## Cd3ZnSe4 (Cm)
PET-MAD-S 1.6 (machine-learned potential) results
formation energy: -0.78 eV/atom

## CdNiTe2 (Cm)
SCAN results
calculated band gap Eg: 0.00 eV